{"formula": "short-circuited W(110)/Hf0.5Zr0.5O2(001)/W(110) capacitor with a polar Pca2_1 film", "case": "8 cation planes thick, ordered alloy, bcc W strained to fit the film, abrupt single-domain model, polarization counted from cubic fluorite, with 1/2 O removed and 1/2 N added for each outermost cation at its top interface, at the bottom electrode", "xc": "PBEsol with a finer k-mesh on r2SCAN+rVV10 geometries", "remark": "the same calculation in r2SCAN+rVV10 missed its lab check; includes any change in the interface's bonding", "electron barrier with polarization pointing away from the electrode minus that with it pointing toward the electrode [eV]": -0.52}
{"formula": "a shorted capacitor of wurtzite Zn0.67Mg0.33O (0001) between Mo-ended MoN(0001) electrodes", "case": "8 cation planes thick, ordered alloy with zigzag chains of the rarer cation, NiAs-type MoN strained to fit the film, single domain", "xc": "LDA on r2SCAN+rVV10 geometries", "remark": "the same calculation in r2SCAN+rVV10 missed its lab check; an interface reacted; carriers spilled into the film in r2SCAN+rVV10, so barriers and fields reflect a pinned band edge, not the interface; includes any change in the interface's bonding", "electron barrier with polarization pointing away from the electrode minus that with it pointing toward the electrode [eV]": 0.37}
{"formula": "orthorhombic (Pca2_1) Hf0.5Zr0.5O2(001) ferroelectric capacitor with Ti-terminated TiN(111) electrodes at zero bias", "case": "8 cation planes thick, ordered alloy, rock-salt TiN strained to fit the film, abrupt single-domain model, polarization counted from cubic fluorite, with 1/2 O removed for each outermost cation at its top interface, at the top electrode", "xc": "PBEsol on r2SCAN+rVV10 geometries", "remark": "the same calculation in r2SCAN+rVV10 missed its lab check; includes any change in the interface's bonding", "electron barrier with polarization pointing away from the electrode minus that with it pointing toward the electrode [eV]": 0.59}
{"formula": "a shorted capacitor of polar (Pca21) Hf0.5Zr0.5O2 (111) between Rh(111) electrodes", "case": "6 cation planes thick, ordered alloy, fcc Rh strained to fit the film, abrupt single-domain model, polarization counted from cubic fluorite, with 1/2 O added and 1/2 H added for each outermost cation at its top interface, at the bottom electrode", "xc": "RPBE on r2SCAN+rVV10 geometries", "remark": "the same calculation in r2SCAN+rVV10 missed its lab check; includes any change in the interface's bonding", "electron barrier with polarization pointing away from the electrode minus that with it pointing toward the electrode [eV]": -0.06}
{"formula": "a shorted capacitor of polar (Pca21) Hf0.5Zr0.5O2 (001) between RuAl(110) electrodes", "case": "8 cation planes thick, ordered alloy, CsCl-type RuAl strained to fit the film, abrupt single-domain model, polarization counted from cubic fluorite, with 1/2 O added and 1/2 H added for each outermost cation at its top interface, at the top electrode", "xc": "PBEsol with a finer k-mesh on r2SCAN+rVV10 geometries", "remark": "the same calculation in r2SCAN+rVV10 missed its lab check; includes any change in the interface's bonding", "electron barrier with polarization pointing away from the electrode minus that with it pointing toward the electrode [eV]": -0.25}
{"formula": "shorted MIM capacitor with a wurtzite Ga0.67Sc0.33N(0001) dielectric and Ta(110) electrodes", "case": "8 cation planes thick, ordered alloy with zigzag chains of the rarer cation, bcc Ta strained to fit the film, single domain", "xc": "PBEsol with a finer k-mesh on r2SCAN+rVV10 geometries", "remark": "the same calculation in r2SCAN+rVV10 missed its lab check; the electrode is strained by up to 6.4%; an interface reacted; rough, as the potential in the film isn't linear; includes any change in the interface's bonding", "electron barrier with polarization pointing away from the electrode minus that with it pointing toward the electrode [eV]": 0.10}
{"formula": "short-circuited Mo(110)/ZrO2(001)/Mo(110) capacitor with a polar Pca2_1 film", "case": "8 cation planes thick, bcc Mo strained to fit the film, abrupt single-domain model, polarization counted from cubic fluorite, with 1/2 H added for each outermost cation at its top interface, at the top electrode", "xc": "PBEsol on r2SCAN+rVV10 geometries", "remark": "the same calculation in r2SCAN+rVV10 missed its lab check; includes any change in the interface's bonding", "electron barrier with polarization pointing away from the electrode minus that with it pointing toward the electrode [eV]": 0.21}
{"formula": "short-circuited Mo(110)/Hf0.5Zr0.5O2(001)/Mo(110) capacitor with a polar Pca2_1 film", "case": "8 cation planes thick, ordered alloy, bcc Mo strained to fit the film, abrupt single-domain model, polarization counted from cubic fluorite", "xc": "r2SCAN+rVV10", "remark": "this method missed its lab check; includes any change in the interface's bonding", "electron barrier with polarization pointing away from the electrode minus that with it pointing toward the electrode [eV]": 0.08, "λ_eff of the electrode/film interface [Å]": 0.007}